P42/nmc-phase HfO2 whose cation sites are 3.12% Al and whose anion sites are 1.56% F, zero stress, one Hf31AlO63F special quasirandom structure (SQS) / LDA (remark: not checked against measurements) / mean optical permittivity: 5.13
t-phase ZrO2 (P42/nmc) with 6.25% Sc (cation-site basis) and 1.56% compensating O vacancies (O-site basis), zero stress, one Zr30Sc2O63 special quasirandom structure (SQS) / HSE06 (remark: not checked against measurements) / mean optical permittivity: 4.70
monoclinic (P21/c) ZrO2 with Mn on 9.38% of the cation sites and compensating vacancies on 4.69% of the O sites, stress-free, one quasi-random Zr29Mn3O61 cell / PBEsol (remark: not checked against measurements) / mean optical permittivity: 5.34
P21/c monoclinic phase of HfO2 with Gd dopants on 3.12% of cation sites and Ta co-dopants on 3.12%, zero stress, one Hf30GdTaO64 special quasirandom structure (SQS) / r2SCAN (remark: not checked against measurements) / mean optical permittivity: 4.57
P21/c monoclinic HfO2 doped with Zr on 75% of cation sites, dopants filling adjacent cation planes in turn, planes normal to b of the polar phase, Zr24Hf8O64 supercell, cell shape and volume relaxed to zero stress / r2SCAN (remark: not checked against measurements) / mean optical permittivity: 4.78
Ca/Mo co-substituted Pca2₁ ZrO2 (Ca on 3.12% of cation sites, Mo on 3.12% of cation sites), zero stress, one Zr30CaMoO64 special quasirandom structure (SQS) / HSE06 (remark: not checked against measurements) / mean optical permittivity: 4.68
monoclinic (P21/c) phase of ZrO2 doped with Ce at 12.5% of cation sites in a planar arrangement filling adjacent cation layers in sequence, perpendicular to the polar phase's c axis, Zr28Ce4O64 supercell, cell shape and volume relaxed to zero stress / r2SCAN (remark: not checked against measurements) / mean optical permittivity: 5.07
lanthanum and scandium co-doped monoclinic Hf0.5Zr0.5O2 (P21/c) on 6.25% and 6.25% of cation sites respectively, with 3.12% of O sites vacant for charge compensation, zero stress, one Hf14Zr14La2Sc2O62 special quasirandom structure (SQS) / r2SCAN (remark: not checked against measurements) / mean optical permittivity: 4.63
yttrium and gadolinium co-doped monoclinic Hf0.5Zr0.5O2 (P21/c) on 6.25% and 6.25% of cation sites respectively, with 3.12% of O sites vacant for charge compensation, zero stress, one Hf14Zr14Y2Gd2O62 special quasirandom structure (SQS) / r2SCAN (remark: not checked against measurements) / mean optical permittivity: 4.57
polar orthorhombic (Pca21) ZrO2 with La on 6.25% of the cation sites, Ga on 6.25% of the cation sites and compensating vacancies on 3.12% of the O sites, stress-free, one quasi-random Zr28La2Ga2O62 cell / HSE06 (remark: not checked against measurements; the polar phase is strongly distorted) / mean optical permittivity: 4.55
t-phase Hf0.5Zr0.5O2 (P42/nmc) with 6.25% Lu (cation-site basis) and 1.56% compensating O vacancies (O-site basis), epitaxial constraint: polar phase (111), biaxial strain +2%, orientation of lowest energy for this phase, 1 SQS, Hf15Zr15Lu2O63 / LDA (remark: not checked against measurements; the tetragonal cell is distorted, and is tetragonal only on average) / mean optical permittivity: 5.26
Pca21-phase HfO2 doped with 12.5% Y and 6.25% Ce (cation-site basis) and containing 3.12% compensating O vacancies (O-site basis), zero stress, one Hf26Y4Ce2O62 special quasirandom structure (SQS) / HSE06 (remark: not checked against measurements; the polar phase is strongly distorted) / mean optical permittivity: 4.38
monoclinic P21/c Hf0.75Zr0.25O2, zero stress, one Hf24Zr8O64 special quasirandom structure (SQS) / PBEsol (remark: not checked against measurements) / mean optical permittivity: 5.04
vacancy-compensated Be-doped Pca2₁ ZrO2, Be on 6.25% of cation sites and vacancies on 3.12% of O sites, zero stress, one Zr30Be2O62 special quasirandom structure (SQS) / LDA (remark: not checked against measurements) / mean optical permittivity: 5.28
monoclinic P21/c phase of Hf0.5Zr0.5O2 with 12.5% substitutional W on the cation sublattice, compensated by vacancies on 6.25% of the same sublattice, zero stress, one Zr14Hf12W4O64 special quasirandom structure (SQS) / PBEsol (remark: not checked against measurements) / mean optical permittivity: 5.27
P42/nmc-phase ZrO2 with 3.12% Ca cation substitution, charge-compensated by vacancies on 1.56% of O sites, plus uncompensated vacancies on another 3.12% of O sites, zero stress, one Zr31CaO61 special quasirandom structure (SQS) / HSE06 (remark: not checked against measurements) / mean optical permittivity: 5.05
monoclinic (P21/c) Hf0.5Zr0.5O2 with Er on 6.25% of the cation sites and compensating vacancies on 1.56% of the O sites, stress-free, one quasi-random Hf15Zr15Er2O63 cell / r2SCAN+rVV10 (remark: not checked against measurements) / mean optical permittivity: 4.65
P21/c monoclinic phase of ZrO2 with Sr dopants on 3.12% of cation sites and W co-dopants on 3.12%, zero stress, one Zr30SrWO64 special quasirandom structure (SQS) / r2SCAN+rVV10 (remark: not checked against measurements) / mean optical permittivity: 4.94
monoclinic (P21/c) ZrO2 with Sr on 6.25% of the cation sites and Mo on 6.25% of the cation sites, stress-free, one quasi-random Zr28Sr2Mo2O64 cell / LDA (remark: not checked against measurements) / mean optical permittivity: 5.54
Hf0.5Zr0.5O2 in the monoclinic P21/c phase, Gd substituting on 6.25% of cation sites and F on 3.12% of anion sites, zero stress, one Hf15Zr15Gd2O62F2 special quasirandom structure (SQS) / PBEsol (remark: not checked against measurements) / mean optical permittivity: 5.01
P42/nmc tetragonal ZrO2 containing 6.25% indium and 6.25% tantalum on the metal sites, zero stress, one Zr28In2Ta2O64 special quasirandom structure (SQS) / HSE06 (remark: not checked against measurements) / mean optical permittivity: 4.72
tetragonal (P42/nmc) Hf0.5Zr0.5O2 with Ce on 12.5% of the cation sites, clamped to the polar phase's (001) plane at -2% biaxial strain, in its own lowest orientation, one quasi-random Hf14Zr14Ce4O64 cell / LDA (remark: not checked against measurements) / mean optical permittivity: 5.76
Pca21-phase ZrO2 doped with 6.25% Al and 3.12% Si (cation-site basis) and containing 1.56% compensating O vacancies (O-site basis), zero stress, one Zr29Al2SiO63 special quasirandom structure (SQS) / PBEsol (remark: not checked against measurements; the polar phase is strongly distorted) / mean optical permittivity: 5.33
P21/c monoclinic phase of HfO2 with In dopants on 6.25% of cation sites and Nb co-dopants on 6.25%, zero stress, one Hf28In2Nb2O64 special quasirandom structure (SQS) / r2SCAN+rVV10 (remark: not checked against measurements) / mean optical permittivity: 4.69